1. Cd3HgSTe3 [P3m1], -1.5% uniaxial strain along [11-20]: r²SCAN strain energy per atom 0.923 meV per atom, axial stress under uniaxial loading (tensile positive) -0.605 GPa
2. SnGeSi [P3m1]: HSE06 (remark: without LO-TO splitting) highest optical phonon frequency at Γ 464 1/cm
3. Ga4Se3S [P63mc], +2.4% biaxial strain in the (0001) plane, other dimensions held: HSE06+D3(BJ) computed band-gap energy 1.47 eV
4. Rb2NaLiSe2 [P-4m2]: LDA harmonic average of the effective mass of holes over crystal directions 0.932 m₀